Computed values

Compound  Space group  Case  Theory  Formation enthalpy [eV atom⁻¹]
Hg2SiS4  I-42m  -  HSE06+D3  -0.4
hexagonal Pd₃Y₇  P6₃mc  spin polarization neglected  r²SCAN  -0.5
Ti2OsAl  Fm-3m  -  r²SCAN  -0.5
Ba2FeO4  I4/mmm  -  r²SCAN  -2.4